r²SCAN+rVV10 gives a suspended 6-cation-layer-thick TiO2 membrane cut parallel to the (001) plane of anatase (I41/amd) (2×2 cell, with 2 × (O added as a peroxide) on each face per 57 Å² cell) (remark: not checked against measurements) a mean bond length of peroxide O bound to 2 cations (at the surface) of 2.09 Å and a mean Bader charge of peroxide O bound to 2 cations (at the surface) of -0.65 e.